Formula  Symmetry  Case  Method  Remark  Result
tetragonal Fe4Ni3Pt3Cu2  I4/mmm  -  EAM (force field)  -  isotropic shear modulus μ (Hill approximation) 49.14 GPa; VRH-averaged elastic modulus E 134.8 GPa; highest Gamma-point phonon wavenumber of the calculated cell 273.1 cm⁻¹; energy relative to the composition-weighted average of Fe2Ni3Cu and Fe2Pt3Cu in their P4/mmm forms -25.95 meV/atom; Poisson's ratio (Voigt–Reuss–Hill average) 0.371; vL (polycrystal) 4.285 km s⁻¹
tetragonal ScHfCu  P4/nmm  (100) slab, 7.8 Å slab  WC  -  calculated band-gap energy 0.00 eV
YLu2AlLa12O4  Pmm2  -  MACE-MPA-0 (machine-learned potential)  -  isotropic shear modulus μ (Hill approximation) 31.39 GPa; VRH-averaged elastic modulus E 79.45 GPa; highest Gamma-point phonon wavenumber of the calculated cell 293.2 cm⁻¹; energy relative to the composition-weighted average of YLuLa6O2 and LuAlLa6O2 in their Pmma forms 9.108 meV/atom; Poisson's ratio (Voigt–Reuss–Hill average) 0.265; vL (polycrystal) 3.826 km s⁻¹
tetragonal TaNb14Sn  P4/mmm  neutral Ta_Nb (site 2 of 5), supercell of 32 atoms  DFT (PBEsol)  -  mean density of states in a window of roughly ±0.4 eV centred on EF 1.129 states/eV per atom
In3Al5N8  Cm  Mg substituting for Al (site 4 of 5), 1 in 10  RS-DDH  doubtful  net magnetic moment of the simulation cell (spin only) 1 μB
rhombohedral Au5Sn  R32  Cu_Au (next to 10 Au and 2 Sn), on 1 of 20 sublattice sites  r2SCAN meta-GGA  doubtful: the k-mesh, or the interpolation on it, may be too coarse  length of lattice vector a 5.094 Å; lattice parameter c 14.55 Å
tetragonal Ca4FeO5  I4/m  (110) slab, 10.4 Å slab  TASK  -  mean density of states in a window of roughly ±0.2 eV centred on EF 0.149 states/eV per atom; electron spin polarization in an energy window around EF -94.95 %; highest spin magnetic moment among all atomic sites 3.739 μB
orthorhombic GaAlNAs  Pmn21  (100) slab, 6.9 Å slab  r2SCAN meta-GGA  -  γ_surf 0.71 J m-2